DFT results

We ran r2SCAN meta-GGA on ordered AlAs0.5P0.5 in P-3m1, #164 (SL with (m, n) = (2, 2)) and found that its ρ_calc is 3.901 g cm⁻³, its mean nearest-neighbor separation is 2.561 Å, its unit cell dimension a is 3.658 Å, its lattice parameter c is 11.74 Å, its mean separation ⟨d⟩ between phosphorus and its 6 closest neighbors is 2.545 Å and its mean separation ⟨d⟩ between arsenic and its 6 closest neighbors is 2.600 Å.
We ran DFT (PBEsol) on UAuSn in P63/mmc and found that its ρ_calc is 14.65 g cm⁻³, its mean nearest-neighbor separation is 2.878 Å, its unit cell dimension a is 5.019 Å, its lattice parameter c is 5.755 Å and its mean separation ⟨d⟩ between gold and its 11 closest neighbors is 3.078 Å. When it is measured, a = 4.717, c = 7.208 Å (CaIn2 type).